Crystal, Symmetry, Functional, Remark, net magnetic moment μ [μB/atom]
YbMn2Sb2, P-3m1, r²SCAN, -, 0.0
Sr₆Cd₅, I4/mmm, r²SCAN, -, 0.0
Sc₆GaS₄, Cmcm, GGA-PBEsol, -, 0.0
Pb₂₄O₂₃Te, Amm2, HSE06+D3, -, 0.0
Ti₄NiC₂, Cmcm, r²SCAN, -, 0.0
CsAuSnS3, C2/m, r2SCAN+rVV10, -, 0.0
In₂TeSe₂, I4₁md, r2SCAN+rVV10, -, 0.0
Pb3SnTe4, P4/mmm, HSE06+D3, -, 0.0
V₈C₇, P4₃32, GGA-PBEsol, -, 0.0
Mn2Fe5Al, I4/mmm, r²SCAN, -, 1.6
Sc₄C₂S, Cmcm, r2SCAN+rVV10, -, 0.0
NaCdBi, Pnma, r2SCAN+rVV10, -, 0.0
ordered Ca₄Hf₀.₁₂₅Ti₀.₈₇₅N₄, P1, r2SCANh, -, 0.0
Pr₃Pd₆Sb₅, Pmmn, r²SCAN, 4f moments left out, 0.0
LaPd₂O₄, I4₁/a, r²SCAN, the magnetic order is undecided, 0.1
PbGeS2, Pmc21, r2SCAN+rVV10, -, 0.0
thallium tantalum selenide (Tl₃TaSe₄), I4̄3m, r²SCAN, -, 0.0
Sc₁₅IrMo₈O₄₈, Fmm2, r²SCAN, -, 0.0
Mg₄Hg₁₁MnSe₁₆, I4̄2m, r2SCAN+rVV10, the magnetic order is undecided, 0.2
ScIn₂, Cmmm, r²SCAN, -, 0.0
Zr₄BN₂, Cmmm, r²SCAN, -, 0.0
Cs₃Eu₄YbMo₈O₃₂, P1, r²SCAN, the magnetic order is undecided, 0.5
Ag₈Al₇BO₁₆, P3̄m1, HSE, -, 0.0
CaSiTeO₆, P312, HSEsol, -, 0.0